Computed values

pair of Ru(0001) electrodes separated by amorphous HfO2, Hf atom (bonded to 6 O at 2.01 to 2.36 Å and 1 Ru at 2.86 Å; 2.7 Å into the amorphous HfO2 from the electrode's outer plane) in a stack by DFT-r2SCAN (remark: one small model of the interface; the stack has a lower, rebuilt form) => Bader atomic charge QB(Hf) in the electronic ground state 2.59 e, electron gain on the core-hole atom in bands within about 1 eV of the Fermi level 0.28
gas-phase reaction Al(C2H5)F2 → AlF2 + C2H5 by PBE0-D3(BJ) (remark: not checked against measurements) => enthalpy of reaction at 298 K 315.3 kJ/mol, entropy change of the reaction at 298 K and 1 bar 175 J/(mol K)
clean (100)-oriented TiN surface, surface Ti atom (bonded to 5 N, and to Br of the adsorbate; level with the adsorbate-free surface's top heavy atom) beside reacted HBr (split into Br (on Ti) and H (on Ti)), at a coverage of 0.86/nm² by RPBE ΔSCF on r²SCAN+rVV10 geometries (remark: its lab check passed, but had no case like this; other products may be lower) => XPS chemical shift of Ti 2p3/2 from the substrate component 0.38 eV
α-cristobalite SiO2(101) with 4.9 single silanols per nm², ordered monolayer of the silanetriol C12H28O3Si (O-H* + R-Si(OH)3 → O-Si(OH)2R* + H2O, R = dodecyl), 2.45 molecules per nm², 1 per cell by optB88-vdW on rev-vdW-DF2 geometries (remark: not checked against measurements; the silanes aren't cross-linked) => SAM formation energy per molecule vs the unfunctionalized surface and gas-phase precursor (negative if exothermic) -2.04 eV